First-principles data

Within harmonic transition-state theory on RPBE//rev-vdW-DF2, the reaction CHCHC(O)CHCHCCH* → CHCHC(O)CHCHC* + CH* on Mo(110) is found to have a log10 k_fwd (s⁻¹) at 200 °C of 6.1, a log10 k_fwd (s⁻¹) at 300 °C of 7.3, a log10 k_fwd (s⁻¹) at 400 °C of 8.2 and a common logarithm of the rate constant of the back reaction in s⁻¹ per site, at 300 °C and unit coverages of 1.9.
SiCl3* → SiCl2* + Cl* on Ni/Si-terminated NiSi(111) was studied in harmonic transition-state theory on r2SCAN+rVV10//rev-vdW-DF2 (remark: the same calculation in rev-vdW-DF2 missed its lab check on barriers), where its log10 k_fwd (s⁻¹) at 200 °C equals 11.0, its log10 k_fwd (s⁻¹) at 300 °C equals 11.3, its log10 k_fwd (s⁻¹) at 400 °C equals 11.5 and its common logarithm of the rate constant of the back reaction in s⁻¹ per site, at 300 °C and unit coverages equals 5.0.
Within harmonic transition-state theory on optB88-vdW//rev-vdW-DF2, the reaction AlH(Me-amd)* → Al(Me-amd)* + H* on Al/Ir-terminated IrAl(110) (Me-amd: N,N'-dimethylacetamidinate) (remark: the same calculation in rev-vdW-DF2 missed its lab check on barriers; a bond is so stretched that an adsorbate may be little more than its pieces) is found to have a log10 k_fwd (s⁻¹) at 200 °C of 11.4, a log10 k_fwd (s⁻¹) at 300 °C of 11.8 and a log10 k_fwd (s⁻¹) at 400 °C of 12.0.
the reaction Al(C2H5)(MeCp)* → Al(MeCp)* + C2H5* on Al/Sc-terminated Al3Sc(111) was studied in harmonic transition-state theory on r2SCAN+rVV10//rev-vdW-DF2 (remark: the same calculation in rev-vdW-DF2 missed its lab check on barriers), where its log10 k_fwd (s⁻¹) at 200 °C equals 6.4, its log10 k_fwd (s⁻¹) at 300 °C equals 7.5, its log10 k_fwd (s⁻¹) at 400 °C equals 8.2 and its common logarithm of the rate constant of the back reaction in s⁻¹ per site, at 300 °C and unit coverages equals 4.6.